Computed values

decomposition of adsorbed AlH(N(CH3)3) into adsorbed Al(N(CH3)3) and an adsorbed H atom on Mo(110) / harmonic transition-state theory on RPBE//rev-vdW-DF2 / log10(kf/s⁻¹) at 200 °C: 12.7 / log10(kf/s⁻¹) at 300 °C: 12.8 / log10(kf/s⁻¹) at 400 °C: 12.8 / common logarithm of the rate constant of the back reaction in s⁻¹ per site, at 300 °C and unit coverages: 10.9
elementary step SiF3I* → SiF3* + I* on Si-terminated MoSi2(10-11) (hexagonal phase) / harmonic transition-state theory on optB88-vdW//rev-vdW-DF2 (remark: the same calculation in rev-vdW-DF2 missed its lab check on barriers) / log10(kf/s⁻¹) at 200 °C: 7.8 / log10(kf/s⁻¹) at 300 °C: 8.6 / log10(kf/s⁻¹) at 400 °C: 9.1 / base-10 logarithm of the reactive sticking coefficient at 300 °C: -4.1
ligand detachment step from RuO(chd)* to chd* + RuO* at the Ru(10-15) surface, chd: 1,3-cyclohexadiene / harmonic transition-state theory on r2SCAN+rVV10//rev-vdW-DF2 (remark: the same calculation in rev-vdW-DF2 missed its lab check on barriers) / log10(kf/s⁻¹) at 200 °C: 6.5 / log10(kf/s⁻¹) at 300 °C: 7.7 / log10(kf/s⁻¹) at 400 °C: 8.5 / common logarithm of the rate constant of the back reaction in s⁻¹ per site, at 300 °C and unit coverages: 3.7
reaction Rh(MeCp)* → Rh(cyclo[C(CH2)CHCHCHCH])* + H* on Rh(111) / harmonic transition-state theory on RPBE//rev-vdW-DF2 / log10(kf/s⁻¹) at 200 °C: 1.1 / log10(kf/s⁻¹) at 300 °C: 3.1 / log10(kf/s⁻¹) at 400 °C: 4.5 / common logarithm of the rate constant of the back reaction in s⁻¹ per site, at 300 °C and unit coverages: 8.6
dissociation of adsorbed CH3 into adsorbed CH2 and an adsorbed H atom on Ni-terminated δ-Ni2Si(100) (axes b < a < c) / harmonic transition-state theory on RPBE//rev-vdW-DF2 (remark: the saddle has no imaginary mode on a rigid slab) / log10(kf/s⁻¹) at 200 °C: 6.0 / log10(kf/s⁻¹) at 300 °C: 7.2 / log10(kf/s⁻¹) at 400 °C: 8.1 / common logarithm of the rate constant of the back reaction in s⁻¹ per site, at 300 °C and unit coverages: 10.4
the reaction Ir(EtCp)(chd)* + O* → Ir(cyclo[CH2CHCHCHCHCH])(EtCp)* + OH* on Ir(111) precovered with 7.4 O per nm², 1.61 nm² cell, chd: 1,3-cyclohexadiene / harmonic transition-state theory on optB88-vdW//rev-vdW-DF2 (remark: the same calculation in rev-vdW-DF2 missed its lab check on clean surfaces' barriers; includes a transfer of charge that depends on the cell, and is probably overstated; an adsorbed state may be short-lived; the barrier may be too high, as the path starts above the reactants' lowest state; may be too fast, as any rise to the separated fragments isn't counted) / lg(kf/s⁻¹) at 200 °C, site-normalised, unit coverages: 4.3 / lg(kf/s⁻¹) at 300 °C, site-normalised, unit coverages: 5.8 / lg(kf/s⁻¹) at 400 °C, site-normalised, unit coverages: 6.8
Al–Cl bond cleavage (Al(CH3CH(CH2)CH3)3Cl* → Al(CH3CH(CH2)CH3)3* + Cl*) on the Al termination of γ-TiAl(110) / harmonic transition-state theory on RPBE//rev-vdW-DF2 / log10(kf/s⁻¹) at 200 °C: 5.7 / log10(kf/s⁻¹) at 300 °C: 7.1 / log10(kf/s⁻¹) at 400 °C: 8.1 / common logarithm of the rate constant of the back reaction in s⁻¹ per site, at 300 °C and unit coverages: 10.7
bond scission in Ta(HCl)(NH)Cl* to give Ta(NH)Cl* and HCl* on the N-terminated ε-TaN(10-11) slab / harmonic transition-state theory on optB88-vdW//rev-vdW-DF2 (remark: the same calculation in rev-vdW-DF2 missed its lab check on barriers; only an estimate, as no saddle converged; a reactant or product has no intact minimum) / log10(kf/s⁻¹) at 200 °C: 8.8 / log10(kf/s⁻¹) at 300 °C: 9.5 / log10(kf/s⁻¹) at 400 °C: 10.0
reaction (Cp)* → cyclo[CCHCHCHCH]* + H* on Al-terminated θ-CuAl2(001) / harmonic transition-state theory on optB88-vdW//rev-vdW-DF2 (remark: the same calculation in rev-vdW-DF2 missed its lab check on barriers; a much lower path may exist) / log10(kf/s⁻¹) at 200 °C: -0.6 / log10(kf/s⁻¹) at 300 °C: 1.6 / log10(kf/s⁻¹) at 400 °C: 3.1 / common logarithm of the rate constant of the back reaction in s⁻¹ per site, at 300 °C and unit coverages: 0.7
reaction Si(CH3)2(N(C(CH3)(NCH3))(CH3))* → Si(CH3)(N(C(CH3)(NCH3))(CH3))* + CH3* on Cu(111) / harmonic transition-state theory on r2SCAN+rVV10//rev-vdW-DF2 (remark: the same calculation in rev-vdW-DF2 missed its lab check on barriers) / log10(kf/s⁻¹) at 200 °C: -1.2 / log10(kf/s⁻¹) at 300 °C: 1.2 / log10(kf/s⁻¹) at 400 °C: 3.0 / common logarithm of the rate constant of the back reaction in s⁻¹ per site, at 300 °C and unit coverages: 7.2
breakdown of Al(CH3)Cl already adsorbed on Al/Sc-terminated Al3Sc(111) into AlCl* and CH3* / harmonic transition-state theory on r2SCAN+rVV10//rev-vdW-DF2 (remark: the same calculation in rev-vdW-DF2 missed its lab check on barriers) / log10(kf/s⁻¹) at 200 °C: 0.2 / log10(kf/s⁻¹) at 300 °C: 2.3 / log10(kf/s⁻¹) at 400 °C: 3.7 / common logarithm of the rate constant of the back reaction in s⁻¹ per site, at 300 °C and unit coverages: 5.1
elementary step MoO(NH2)* → Mo(NH2)* + O* on β-Mo2N(001) (Mo/N termination) / harmonic transition-state theory on r2SCAN+rVV10//rev-vdW-DF2 (remark: the same calculation in rev-vdW-DF2 missed its lab check on barriers) / log10(kf/s⁻¹) at 200 °C: -6.3 / log10(kf/s⁻¹) at 300 °C: -2.9 / log10(kf/s⁻¹) at 400 °C: -0.5 / common logarithm of the rate constant of the back reaction in s⁻¹ per site, at 300 °C and unit coverages: 10.3
the reaction cyclo[C(CH2CH3)CH2CH2CHCH]* → EtCpH* + H* on Si-terminated IrSi(011) (axes b < a < c), EtCpH: 1-ethylcyclopentadiene / harmonic transition-state theory on optB88-vdW//rev-vdW-DF2 (remark: the same calculation in rev-vdW-DF2 missed its lab check on barriers) / log10(kf/s⁻¹) at 200 °C: 1.8 / log10(kf/s⁻¹) at 300 °C: 3.8 / log10(kf/s⁻¹) at 400 °C: 5.2 / common logarithm of the rate constant of the back reaction in s⁻¹ per site, at 300 °C and unit coverages: 3.8
the reaction NO* → N* + O* on Ni(111) / harmonic transition-state theory on RPBE//rev-vdW-DF2 / log10(kf/s⁻¹) at 200 °C: -3.2 / log10(kf/s⁻¹) at 300 °C: -0.5 / log10(kf/s⁻¹) at 400 °C: 1.5 / common logarithm of the rate constant of the back reaction in s⁻¹ per site, at 300 °C and unit coverages: -6.5
dissociation of adsorbed Al(N(CH3)2)2Cl into adsorbed Al(N(CH3)2)Cl and N(CH3)2 on Al/Ir-terminated IrAl(110) / harmonic transition-state theory on r2SCAN+rVV10//rev-vdW-DF2 (remark: the same calculation in rev-vdW-DF2 missed its lab check on barriers) / log10(kf/s⁻¹) at 200 °C: 4.7 / log10(kf/s⁻¹) at 300 °C: 6.3 / log10(kf/s⁻¹) at 400 °C: 7.3 / common logarithm of the rate constant of the back reaction in s⁻¹ per site, at 300 °C and unit coverages: 5.3 / base-10 logarithm of the reactive sticking coefficient at 300 °C: 0.0
Al(C2H5)2(CH3)* → Al(C2H5)2* + CH3* on Al-terminated Al3Ti(110) / harmonic transition-state theory on r2SCAN+rVV10//rev-vdW-DF2 (remark: the same calculation in rev-vdW-DF2 missed its lab check on barriers) / log10(kf/s⁻¹) at 200 °C: 12.2 / log10(kf/s⁻¹) at 300 °C: 12.3 / log10(kf/s⁻¹) at 400 °C: 12.3 / common logarithm of the rate constant of the back reaction in s⁻¹ per site, at 300 °C and unit coverages: 10.9 / base-10 logarithm of the reactive sticking coefficient at 300 °C: 0.0
the reaction cyclo[C(CH2CH3)(SiI2)CHCHCHCH]* → cyclo[C(CH2CH3)(SiI)CHCHCHCH]* + I* on Si-terminated NiSi2(111) / harmonic transition-state theory on r2SCAN+rVV10//rev-vdW-DF2 (remark: the same calculation in rev-vdW-DF2 missed its lab check on barriers) / log10(kf/s⁻¹) at 200 °C: 7.9 / log10(kf/s⁻¹) at 300 °C: 8.8 / log10(kf/s⁻¹) at 400 °C: 9.4 / common logarithm of the rate constant of the back reaction in s⁻¹ per site, at 300 °C and unit coverages: 3.0
the reaction SiBrCl2* → SiCl2* + Br* on Si-terminated tetragonal WSi2(112) / harmonic transition-state theory on RPBE//rev-vdW-DF2 (remark: the saddle is mainly another motion than the bond's breaking) / log10(kf/s⁻¹) at 200 °C: 6.5 / log10(kf/s⁻¹) at 300 °C: 7.5 / log10(kf/s⁻¹) at 400 °C: 8.2 / common logarithm of the rate constant of the back reaction in s⁻¹ per site, at 300 °C and unit coverages: 5.2
reaction SiCl2I(a) → SiCl2(a) + I(a) on RhSi(011) in the MnP structure with Si termination (axes b < a < c) / harmonic transition-state theory on rev-vdW-DF2 (remark: this method missed its lab check on barriers) / log10(kf/s⁻¹) at 200 °C: 12.2 / log10(kf/s⁻¹) at 300 °C: 12.3 / log10(kf/s⁻¹) at 400 °C: 12.3 / common logarithm of the rate constant of the back reaction in s⁻¹ per site, at 300 °C and unit coverages: 7.1
CCCHCH(O)O* → CHCC* + HCOO* on W(110) / harmonic transition-state theory on r2SCAN+rVV10//rev-vdW-DF2 (remark: the same calculation in rev-vdW-DF2 missed its lab check on barriers) / log10(kf/s⁻¹) at 200 °C: -0.9 / log10(kf/s⁻¹) at 300 °C: 1.7 / log10(kf/s⁻¹) at 400 °C: 3.6 / common logarithm of the rate constant of the back reaction in s⁻¹ per site, at 300 °C and unit coverages: 0.8
reaction CHCHCO* + O* → CCHCO* + OH* on the Co(0001) surface / harmonic transition-state theory on r2SCAN+rVV10//rev-vdW-DF2 (remark: the same calculation in rev-vdW-DF2 missed its lab check on barriers) / lg(kf/s⁻¹) at 200 °C, site-normalised, unit coverages: 1.4 / lg(kf/s⁻¹) at 300 °C, site-normalised, unit coverages: 3.5 / lg(kf/s⁻¹) at 400 °C, site-normalised, unit coverages: 4.9 / common logarithm of the rate constant of the back reaction in s⁻¹ per site, at 300 °C and unit coverages: 6.2
reaction Al(N(CH3)2)2(CH3)* → Al(N(CH3)2)2* + CH3* on Al-terminated Al3Ta(110) / harmonic transition-state theory on rev-vdW-DF2 (remark: this method missed its lab check on barriers) / log10(kf/s⁻¹) at 200 °C: 2.0 / log10(kf/s⁻¹) at 300 °C: 4.0 / log10(kf/s⁻¹) at 400 °C: 5.4 / common logarithm of the rate constant of the back reaction in s⁻¹ per site, at 300 °C and unit coverages: 7.6 / base-10 logarithm of the reactive sticking coefficient at 300 °C: 0.0
reaction SiH3SiH2SiH2* → SiH3SiH2* + SiH2* on Si/Ti-terminated C54-TiSi2(131) (axes a < b < c) / harmonic transition-state theory on r2SCAN+rVV10//rev-vdW-DF2 (remark: the same calculation in rev-vdW-DF2 missed its lab check on barriers; a bond is so stretched that an adsorbate may be little more than its pieces; the barrier may be too low, as DFT didn't follow the whole path) / log10(kf/s⁻¹) at 200 °C: 4.4 / log10(kf/s⁻¹) at 300 °C: 6.0 / log10(kf/s⁻¹) at 400 °C: 7.1
elementary step TiI2* → TiI* + I* at the N/Ti-terminated (100) surface of TiN / harmonic transition-state theory on optB88-vdW//rev-vdW-DF2 (remark: the same calculation in rev-vdW-DF2 missed its lab check on barriers; the saddle has no imaginary mode on a rigid slab) / log10(kf/s⁻¹) at 200 °C: -1.3 / log10(kf/s⁻¹) at 300 °C: 1.0 / log10(kf/s⁻¹) at 400 °C: 2.7 / common logarithm of the rate constant of the back reaction in s⁻¹ per site, at 300 °C and unit coverages: 10.5
reaction Ni(iPr-amd)2* → Ni(CH3CH(CH2)NC(CH3)NCH(CH3)CH3)(iPr-amd)* + H* on Al/Ni-terminated NiAl(110), iPr-amd: N,N'-diisopropylacetamidinate / harmonic transition-state theory on RPBE//rev-vdW-DF2 (remark: the reactant is unbound in this method, so this means little) / log10(kf/s⁻¹) at 200 °C: 1.0 / log10(kf/s⁻¹) at 300 °C: 3.1 / log10(kf/s⁻¹) at 400 °C: 4.5
reaction Ni(Cp)* → Ni(cyclo[CCHCHCHCH])* + H* on Ni/Si-terminated NiSi(111) / harmonic transition-state theory on optB88-vdW//rev-vdW-DF2 (remark: the same calculation in rev-vdW-DF2 missed its lab check on barriers; a much lower path may exist) / log10(kf/s⁻¹) at 200 °C: -3.1 / log10(kf/s⁻¹) at 300 °C: -0.4 / log10(kf/s⁻¹) at 400 °C: 1.4 / common logarithm of the rate constant of the back reaction in s⁻¹ per site, at 300 °C and unit coverages: -1.5
elementary step CH3CCHCCH* → CH2CCHCCH* + H* at the Co/Si-terminated (100) surface of CoSi / harmonic transition-state theory on r2SCAN+rVV10//rev-vdW-DF2 (remark: the same calculation in rev-vdW-DF2 missed its lab check on barriers; the slab's lower magnetic state isn't used) / log10(kf/s⁻¹) at 200 °C: 4.1 / log10(kf/s⁻¹) at 300 °C: 5.6 / log10(kf/s⁻¹) at 400 °C: 6.7 / common logarithm of the rate constant of the back reaction in s⁻¹ per site, at 300 °C and unit coverages: 10.0